DFT results

formula & space group & functional & electronic density of states near the Fermi level (within about 0.2 eV) [states/eV per atom] \\
\hline
Zr$_6$NiZn & Pm$\bar{3}$ & DFT (PBE) & 1.332 \\
Na$_4$ReN$_2$S & P4/mmm & DFT-LDA & 0.190 \\
SnCSi6 & R3m & DFT (PBEsol) & 0.112 \\
rutile tungsten(IV) oxide & P4$_2$/mnm & TPSS & 0.258 \\